zinc-blende ZnTe / hybrid DFT (HSE06) / calculated band gap 2.23 eV; vs measured: band gap 2.2 eV (approximate)
Cr-Ni-Sn compound CrNi6Sn (space group P4/mmm, #123) / DFT (r2SCAN) / calculated band gap 0.00 eV
Co8Rh15VS32 (cobalt rhodium vanadium sulfide) (space group R-3m, #166) / hybrid DFT (HSE06) / calculated band gap 1.36 eV
LaNiAs (space group P63/mmc) / DFT (r2SCAN) / calculated band gap 0.00 eV